Within PET-OMAD-S (machine-learned potential), tetragonal Ta$_{3}$NbC$_{2}$N$_{2}$ (space group I4/mmm) is found to have a volume of 10.7 Å³ per atom. The (11$\bar{2}$0) surface plane of trigonal ordered Mg$_{0.5}$Cd$_{0.5}$S (space group P3m1) (8.2 Å slab) was studied in GGA-PBEsol, where its calculated smallest direct gap equals 2.616 eV. rhombohedral ordered Sn$_{0.4}$Si$_{0.1}$Ge$_{0.5}$ (space group R3m) was studied in rev-vdW-DF2, where its bulk modulus equals 45 GPa. Within HSE06@PBE, α-LiAlO$_{2}$ (space group R$\bar{3}$m) (+1% biaxial strain in the (0001) plane ({111} of the parent cubic lattice)) is found to have a calculated widest gap near the Fermi level of 8.033 eV and a calculated gap between filled and empty levels of 8.033 eV. Within r²SCAN, a neutral vacancy on the Al sublattice (V$_\text{Al}$) in ReO3-type AlF$_{3}$ (simulation box of 32 atoms) is found to have a mean outward shift of the defect site's first shell of neighbours of 0.001 Å and a largest shift of a host atom of 0.002 Å. Within GGA-PBE, monoclinic ordered W$_{0.6}$Mo$_{0.4}$Si$_{2}$ (space group C2/m) is found to have a density of states within about 0.4 eV of the Fermi level of 0.127 states/eV per atom. Within MACE-MPA-0 (machine-learned potential), orthorhombic Ti$_{2}$Mo$_{2}$CN$_{3}$ (space group Imm2) is found to have a volume of 10.0 Å³ per atom. Substitutional As on the S site (As$_\text{S}$) in orthorhombic K$_{2}$MnS$_{2}$ (space group Ibam) (As doping level: 12.5%) was studied in GGA-PBE (remark: not the ground state), where its net spin moment of the cell equals 19 μB and its largest spin moment on one atom equals 4.040 μB.